When Mg6Bi2N (Fm-3m) is calculated with DFT-r2SCAN, the lowest q = 0 optical phonon frequency ν_opt (minus sign if imaginary) is 69.88 1/cm.

We ran vdW-DF3-opt2 on HfTi2 (P6/mmm) and found that its lowest q = 0 optical phonon frequency ν_opt (minus sign if imaginary) is 132.1 1/cm.

We ran DFT-PBEsol on Sc2In2AlN5 (R3m) (P = 2 GPa) and found that its lowest q = 0 optical phonon frequency ν_opt (minus sign if imaginary) is 85.70 1/cm, its ⟨ε_∞⟩ is 8.521, its zero-frequency electronic refractive index (directional average) is 2.919 and its double refraction (n_e − n_o) is -0.031.

We ran DFT-PBEsol on W4Si3Ge5 (Imm2) (P = 10 GPa) and found that its lowest q = 0 optical phonon frequency ν_opt (minus sign if imaginary) is 128.1 1/cm.